{"formula": "diamond-cubic germanium", "case": "substitutional nickel, neutral charge state", "xc": "DFT-PBEsol", "remark": "rough, as its electronic state depends on the k-points; the host's gap nearly or wholly closes in this functional; rough, as an atom is too loosely held to be harmonic; the force constants are rough", "on-site force constant of Ni (softest direction) [eV/Å²]": 9.8, "on-site force constant of Ni (intermediate direction) [eV/Å²]": 9.8, "on-site force constant of Ni (stiffest direction) [eV/Å²]": 14.4}
{"formula": "wurtzite ZnO", "sg": "P63mc", "case": "interstitial Ni, charge +2, 2 unpaired electrons", "xc": "DFT (r2SCAN)", "on-site force constant of Ni (softest direction) [eV/Å²]": 10.2, "on-site force constant of Ni (intermediate direction) [eV/Å²]": 14.0, "on-site force constant of Ni (stiffest direction) [eV/Å²]": 14.0}